Computed values

With WC, we obtain for L12 NbRu3 (-1.2% uniaxial strain along [110]) a DOS near E_F (about ±0.2 eV) of 1.135 states/eV per atom and an avg. Fermi velocity v_F of 4.708 10⁵ m/s. Calculations on Ag [Fm-3m] (+1.5% biaxial strain in the (111) plane) with MS-PBEl yield a DOS near E_F (about ±0.2 eV) of 0.266 states/eV per atom and an avg. Fermi velocity v_F of 14.25 10⁵ m/s. Calculations on 1T-NbS2 (at 1.5 GPa) with r2SCAN+rVV10+SOC yield a DOS near E_F (about ±0.2 eV) of 0.591 states/eV per atom and an avg. Fermi velocity v_F of 4.572 10⁵ m/s. With HSE, we obtain for LaZrCo2Ge2 [P-3m1, No. 164] a DOS near E_F (about ±0.2 eV) of 0.349 states/eV per atom. With HSEsol, we obtain for VAg5Zn4 [P4/mmm, No. 123] a DOS near E_F (about ±0.2 eV) of 0.297 states/eV per atom, a spin polarization P close to the Fermi level of 3.01 % and a largest single-site spin moment (m_max) of 2.502 μB. With BEEF-vdW, we obtain for Ba2PtNi3 [R-3m] (+1% uniaxial strain along [0001]) a DOS near E_F (about ±0.2 eV) of 0.467 states/eV per atom. Calculations on NbAu6Zn [P4/mmm] with HSE yield a DOS near E_F (about ±0.2 eV) of 0.318 states/eV per atom, a c11 of 134.6 GPa, a c12 of 140.9 GPa, a c13 of 124.3 GPa, a c33 of 249.8 GPa and a c44 of 43.52 GPa. Calculations on C40 WAl2 (at 2 GPa) with HSE yield a DOS near E_F (about ±0.2 eV) of 0.539 states/eV per atom. With HISS+SOC, we obtain for Zr3TiNb2Ge4 [Amm2, No. 38] a DOS near E_F (about ±0.2 eV) of 0.327 states/eV per atom. Calculations on InAuAs2 [C2/m, No. 12] with WC yield a DOS near E_F (about ±0.2 eV) of 0.248 states/eV per atom and an avg. Fermi velocity v_F of 8.835 10⁵ m/s. Calculations on Ti5WRu4 [P4/mmm, No. 123] (at 8 GPa) with vdW-DF3-opt1 yield a DOS near E_F (about ±0.2 eV) of 0.482 states/eV per atom. Calculations on Rh [Cmcm, No. 63] with r2SCAN-L yield a DOS near E_F (about ±0.2 eV) of 1.731 states/eV per atom. Calculations on Ga3Al2N4P [R3m] (+2.4% uniaxial strain along [0001]) with WC yield a DOS near E_F (about ±0.2 eV) of 0.089 states/eV per atom. With DFT-LDA, we obtain for Ca2Ni2O5 [P4/mmm, No. 123] a DOS near E_F (about ±0.2 eV) of 0.632 states/eV per atom. With r²SCAN, we obtain for CaScAg2Ge2 [P-3m1] a DOS near E_F (about ±0.2 eV) of 0.396 states/eV per atom. Calculations on D022 NbPd3 [I4/mmm] (-1.2% biaxial strain in the (001) plane) with r²SCAN yield a DOS near E_F (about ±0.2 eV) of 0.448 states/eV per atom, an avg. Fermi velocity v_F of 4.802 10⁵ m/s, an elastic strain energy of 4.415 meV per atom and an average in-plane normal stress (+ tensile, − compressive) of -3.889 GPa.